Simulation summary

Formula  Symmetry  Method  Remark  ΔH_mix relative to LaMoO4 (C2/c) and LaCrO4 (C2/c) [meV atom⁻¹]
La2CrMoO8  C2, No. 5  HSE06 hybrid DFT  doubtful: the cell and its end members may not have kept one structure  -77.31